NbMn4Al [F-43m] by DFT (PBEsol) -> lowest zone-centre optic mode frequency (negative when imaginary) 164.5 cm⁻¹
AgLaAs [P63/mmc] by WC -> computed electronic band gap 0.0 eV
Ga3Pt3Zr2Hf [Amm2] by r2SCAN meta-GGA (remark: without LO-TO splitting) -> highest phonon wavenumber at q = 0 (without LO–TO splitting) 218 cm⁻¹
Ag3Ti2Hf [P4/mmm], keeping the HfTi2Zn3 lattice by DFT (PBEsol) -> lowest zone-centre optic mode frequency (negative when imaginary) 89.41 cm⁻¹
Ga2Ni4ZrY [P-6m2] by r2SCAN meta-GGA -> E_form -0.6 eV atom⁻¹
hexagonal palladium silicide by HSE06 hybrid DFT (remark: doubtful: it includes the strain energy of another functional's geometry) -> E_form -0.9 eV atom⁻¹; vs observed: formation enthalpy = -240.2 kJ/mol
BaSr3Cd2Sb4 [Cm] by SevenNet-0 (machine-learned potential) (remark: doubtful: it relaxed to a cell whose proportions differ from the given one's by over 8%) -> polycrystalline transverse sound velocity 1.384 km/s, θD^el 139.3 K
BaSi2 (barium disilicide) [P4332] by r2SCAN meta-GGA -> computed electronic band gap 0.2 eV; vs observed: BaSi2 (Pnma): band gap = 1.3 eV
Ga2Ag2Sc [I4/mmm], keeping the YAg2Ga2 lattice by HSE12s -> computed electronic band gap 0.0 eV
ZnGeN2 (zinc germanium nitride) [R-3m] by HSE06 hybrid DFT -> computed smallest direct gap 2.456 eV, orientationally averaged effective hole mass (harmonic average) 0.596 m₀; vs observed: ZnGeN2 (orthorhombic, Pna21): band gap = 3.3 eV (direct)
alpha-SnS [Pnma], -1% biaxial strain in the (100) plane by r2SCAN meta-GGA -> computed electronic band gap 1.0 eV; vs observed: unstrained SnS (orthorhombic, Pnma): band gap = 1.08 eV
TeSe2 [C2], uniaxial strain ∥ [010]: -0.8% by rVV10 (remark: doubtful: it relaxed to a cell whose proportions differ from the given one's by over 8%) -> volume 29 Å³ per atom